Calculated properties

stannite Cu2CdSiTe4 [I-42m, no. 121] / HSE06 / theoretical band gap: 1.28 eV